At the scalar-relativistic Hartree-Fock level, an isolated pair of neutral S and Tl atoms (lowest electronic state found, relative to the separate atoms) (remark: not checked against measurements) shows a pair potential V(r) at r = 0.7 Å of 635.0 eV, a pair potential V(r) at r = 0.8 Å of 385.1 eV and a pair potential V(r) at r = 0.9 Å of 237.3 eV. At the r2SCAN+rVV10 level, SiMe3Cl adsorbed on amorphous SiO2 with 2.1 OSiMe3 and 2.1 OH per nm² (molecular adsorption, coverage 0.69 nm⁻²) (remark: one small patch, and a learned potential made the glass) shows a surface preparation energy (distortion to the adsorption geometry) of 0.16 eV, a deformation energy of the adsorbate of 0.02 eV, an adsorbate-surface interaction energy E_int at the adsorbed geometry of -0.72 eV and a nonlocal vdW term of the adsorption energy of -0.41 eV. According to TASK on r2SCAN+rVV10 geometries, V-doped 2H-MoSe₂ (P63/mmc, 12.5% of Mo sites substituted, 2.0×10²¹ cm⁻³) (layered bulk crystal, periodic neutral dopants, pristine r2SCAN+rVV10 cell, no SOC) (remark: the same calculation in HSE06 missed its lab check) has an optical mass m_opt of the pristine host in the rigid-band approximation (RBA) at equivalent hole doping of 1.01 m₀ and a bare plasma energy for the same number of holes in the rigid bands of the undoped host of 1.66 eV. At the HSE06 on r2SCAN geometries level, a Zn atom (neighbours O at 1.92, 1.96, 1.98 and 2.01 Å; nearest metal Zn at 2.92 Å; 4.99 Å from the defect) at an O vacancy (charge +1; the missing O was bonded to 2 Ga and 1 Zn; nearest metals Ga at 1.9 Å, Ga at 1.9 Å, Ga at 3.5 Å, Ga at 3.6 Å and Zn at 3.6 Å) in amorphous Ga-Zn mixed oxide with a molar Ga-to-Zn ratio of 1:1 (remark: a learned potential made the glass; the structure isn't a minimum in HSE06; this form is never the stable one in HSE06) shows a s contribution to the local spin moment in the PAW sphere of 0.002 electrons, a p-electron spin moment of the atom within its PAW sphere of 0.003 electrons and a d-orbital spin population in the atom's PAW sphere of 0.003 electrons. At the r2SCAN ΔSCF on r2SCAN+rVV10 geometries level, a C atom (bonded to 3 H and C; 4.3 Å above the adsorbate-free surface's top heavy atom) of intact adsorbed tBuCOOH on bare TiN(100) (coverage 0.86 per nm²) (remark: not checked against measurements; at best metastable, as a reacted form is lower; the hole is probably overscreened in this small cell; a charge-transfer final state, so the main line may lie higher) shows a core-level C 1s binding-energy shift (relative to C bonded to 3 H and C in gaseous tBuCOOH, after adding the adsorbate-free surface's work function) of -1.84 eV and a final-state (screening) part of the C 1s shift (relative to C bonded to 3 H and C in gaseous tBuCOOH, after adding the adsorbate-free surface's work function) of -1.38 eV. According to harmonic transition-state theory on rev-vdW-DF2, the reaction cyclo[CH2CH2CHCHCH]* → CpH* + H* on Si-terminated tetragonal MoSi2(112) (remark: this method missed its lab check on barriers) has a log10 of the reverse rate constant in s⁻¹ at 300 °C, per site at unit coverages of 3.3. At the r²SCAN level, S on O's site in MgO [Fm-3m] shows a number of unpaired electrons (q = +1) of 1 and a number of unpaired electrons (q = 0) of 0.0. According to HSE06-D3//r2SCAN+rVV10, AlMe2Cl adsorbed on Ge(100)-(2×1), with one OH and one H on each dimer, and every OH on the same side of the row (molecular adsorption, coverage 0.78 nm⁻²) (remark: not checked against measurements) has an adsorption energy referenced to half a gas-phase [AlMe2Cl]2 molecule of -1.23 eV. At the r2SCAN + Landauer transport level, the Σ51 (551)[1-10] symmetric tilt grain boundary in fcc Cu (remark: this method missed its lab check) shows an ASR (area-specific resistance) of 0.123 fΩ m², a R̄ of 12.6 % and a conductance per area from the Landauer formula of 1.020 ×10¹⁵ S/m². According to r²SCAN, S replacing Ni at the coincidence interface between NiAl(110) and Ru(0001) (interfacial solute density of one atom per 0.93 nm², 8:15 surface cells in coincidence at 30°, ruthenium layer strained by -0.2% and -2.2%) (remark: not checked against measurements; an idealized interface, with no sites tried inside the Ru; the conductor would break within itself first) has a free-surface segregation energy from a substitutional site in bulk NiAl (negative if bound) (solute on the Ru fracture surface) of -4.19 eV. At the scalar-relativistic MP2 level, an isolated neutral Rb–Hg atom pair (pair energy minus the sum of the isolated-atom energies, lowest state found) (remark: not checked against measurements) shows a pair potential V(r) at r = 3 Å of 0.297 eV, a pair potential V(r) at r = 3.25 Å of 0.088 eV and a pair potential V(r) at r = 3.5 Å of -0.004 eV. According to HSE06 + Boltzmann transport with a constant mean free path, Nb₄N₅ [#87] (r2SCAN lattice parameters and atomic positions) (remark: not checked against measurements) has a transverse orbital magnetoresistance ratio averaged over three axes for field times mean free path of 100 T nm of 0.82 %, a transverse orbital magnetoresistance ratio averaged over three axes for field times mean free path of 1000 T nm of 30 %, an orbital Δρ/ρ (B ∥ I, three-axis average, Bℓ = 100 T nm) of 0.16 % and an orbital Δρ/ρ (B ∥ I, three-axis average, Bℓ = 1000 T nm) of 4.6 %. At the HSE06 level, an O vacancy holding one H in amorphous In-Ga-Zn oxide (In:Ga:Zn = 3:2:1) (mean over 5 sites with 2 In + 1 Ga + 1 Zn around the site, Fermi level at the conduction band minimum, against ½O2 and ½H2) (remark: a learned potential made the glass; not checked against measurements) shows a defect formation energy, q = +1 of 3.21 eV. At the HSE06-D3(BJ)//r2SCAN+rVV10 level, MoF6 adsorbed on F/NH-terminated amorphous Si₃N₄ (4.3 F nm⁻², 4.3 NH nm⁻²) (lateral cell area: 1.16 nm²) (remark: not checked against measurements; one patch of a glass that a learned potential made; the slab has a lower form) shows an adsorption energy of the intact molecule, negative when bound of -0.40 eV. According to PBEsol, polar orthorhombic (Pca21) HfO2 with Zr on 75% of the cation sites, with the dopants filling adjacent cation planes in turn, normal to the polar phase's b axis (stress-free, Zr24Hf8O64 cell, single domain, axis 1 the long one and 3 along the polarization as counted from fluorite) (remark: not checked against measurements) has a piezoelectric charge coefficient (d33) of -2.4 pm/V, a piezoelectric charge coefficient (d31) of -2.3 pm/V, a piezoelectric charge coefficient (d32) of -2.7 pm/V, a piezoelectric charge coefficient (d15) of -2.9 pm/V, a piezoelectric charge coefficient (d24) of 9.0 pm/V and a d33,f piezo coefficient of a clamped thin film (c-axis direction) of -4.08 pm/V. At the ωB97M-V//PBE0-D3(BJ) level, the gas-phase reaction BeEt2 → BeHEt + C2H4 (remark: not checked against measurements) shows an enthalpy of reaction at 298 K of 124.2 kJ mol⁻¹, a free energy change ΔG for the reaction at 298 K, 1 bar of 82 kJ mol⁻¹, a free energy change ΔG for the reaction at 500 K, 1 bar of 52 kJ mol⁻¹ and a free energy change ΔG for the reaction at 700 K, 1 bar of 22 kJ mol⁻¹.